DFT results

cubic Rb2LiMnF6 (Fm-3m), with the lattice vectors of K2LiMnF6 by PBEsol → N(E) within ~0.2 eV of EF 0.440 states/eV per atom, spin polarization P close to the Fermi level 100 %, largest single-site spin moment (m_max) 3.627 Bohr magnetons
hexagonal NaCu2 (P6/mmm) by PBE → N(E) within ~0.2 eV of EF 0.286 states/eV per atom
tetragonal GeHgSTe (P4/mmm) by PBE → N(E) within ~0.2 eV of EF 0.256 states/eV per atom
cubic iron (Fe) (Im-3m), under biaxial strain of +1.6% in the (001) plane by r2SCAN → N(E) within ~0.2 eV of EF 0.769 states/eV per atom, ⟨vF⟩ 4.172 10⁵ m/s, spin polarization P close to the Fermi level -28.62 %, largest single-site spin moment (m_max) 2.518 Bohr magnetons; vs expt.: unstrained Fe (Im-3m): ordered moment 2.18 μB (for Fe, spin moment, 3d plus 4s, neutron diffraction)
tetragonal Ni2RuCuAl2 (P-4m2), at p = 5 GPa by TPSS → N(E) within ~0.2 eV of EF 0.789 states/eV per atom
CGe2Si7 (R3m) by PBE (remark: doubtful) → N(E) within ~0.2 eV of EF 0.069 states/eV per atom
monoclinic GaVAs2I2 (Cm), with the lattice vectors of AlVAs2I2 by vdW-DF-cx → N(E) within ~0.2 eV of EF 0.472 states/eV per atom, spin polarization P close to the Fermi level 29.71 %, largest single-site spin moment (m_max) 0.708 Bohr magnetons
tungsten ditelluride (WTe2), sheet, -1.5% equibiaxial in-plane strain by r2SCAN → N(E) within ~0.2 eV of EF 0.133 states/eV per atom, E_strained − E_unstrained 7.513 meV/atom, average in-plane stress (tensile positive) -2.241 N/m